Computed values

amorphous InGaZnO₄, O atom (neighbours Ga at 1.82 Å (which has 4 O), Zn at 1.97 Å (3 O), In at 2.09 Å (5 O); 2.41 Å from the defect) at an O vacancy (charge 0; the missing O was bonded to 1 In, 1 Ga and 1 Zn; nearest metals Zn at 1.7 Å, Ga at 1.7 Å, In at 2.5 Å, Ga at 2.6 Å and In at 2.9 Å), broadening of 1 eV, energy axis shifted so the ZnO peak matches experiment; r2SCAN with a full core hole (remark: such values missed their lab check; a learned potential made the glass; includes a lasting rearrangement of the glass); oxygen K-edge photoabsorption onset (defined by σ reaching 0.25 Mb): 532.00 eV; O K-edge XAS centroid (528–548 eV): 538.53 eV; O K-edge XAS peak position (1st of 2 peaks): 535.1 eV; E_peak (O K-edge XAS, 2nd of 2 peaks): 544.1 eV